DFT results

crystal, symmetry, case, method, remark, ΔE_f [eV]
La-Zn-Al compound LaZnAl, "C2/m, no. 12", "neutral vacancy on the Al sublattice (VAl), 24-atom cell, from the pure elements", GGA-PBEsol, -, 1.83
Y3Ir2NiAl3, P31m, "neutral Ir vacancy, 27-atom cell, from the pure elements", PET-OMAD-S (machine-learned potential), -, 1.76
HfZrSnN (hafnium zirconium tin nitride), "P6̄m2, no. 187", "neutral vacancy on the Hf sublattice (VHf), 32-atom cell, from the pure elements", SevenNet-l3i5 (machine-learned potential), -, 2.54
Ba₂Cu₄GeSb₃, "P4̄m2, no. 115", "neutral Sb on the Cu site (SbCu) (site 1 of 3), 30-atom cell, from the pure elements", r²SCAN, -, 1.53
V₃S₅ (vanadium sulfide), "P1, no. 1", "neutral vacancy on the S sublattice (v(S)) (site 6 of 10), 32-atom cell, V-rich", BEEF-vdW, doubtful: it includes the strain energy of another functional's geometry, 0.78
Na₂IrF₆ (sodium hexafluoroiridate(IV)), "P3̄1m, no. 162", "neutral vacancy on the Na sublattice (VNa), 27-atom cell, from the pure elements", GGA-PBEsol, -, 3.54
Ti3HfCN3, Pm-3m, "neutral N interstitial, 32-atom cell, from the pure elements", r²SCAN+SOC, -, 2.89
Nb₃WO₆ (niobium tungsten oxide), "P1, no. 1", "neutral vacancy on the O sublattice (VO) (site 1 of 2), 30-atom cell, from the pure elements", GGA-PBEsol, doubtful: it relaxed to a cell whose proportions differ from the given one's by over 8%, 5.21
Cs₂KCrBr₆ (cesium potassium chromium bromide), "Fm3̄m, no. 225", "neutral F in an interstitial position (Fᵢ), 30-atom cell, from the pure elements", HSE, doubtful: it includes the strain energy of another functional's geometry, -1.18
La-Sc-Ni compound LaScNi₄, "F4̄3m, no. 216", "neutral Sc on the La site (ScLa), 24-atom cell, from the pure elements", HSE, doubtful: it includes the strain energy of another functional's geometry, -0.86
Al₄NP₂As, "Cm, no. 8", "neutral vacancy on the P sublattice (VP) (site 2 of 2), 32-atom cell, from the pure elements", vdW-DF2, doubtful: it includes the strain energy of another functional's geometry, 3.16
Mg3Zr, P4/mmm, "neutral Mg vacancy (next to 12 Mg), 48-atom cell, Zr-rich", DFT-LDA, doubtful: it includes the strain energy of another functional's geometry, 1.10